Sr2Mn3FeAs4 [Cm] / DFT-r2SCAN / volume per atom 23 Å³ per atom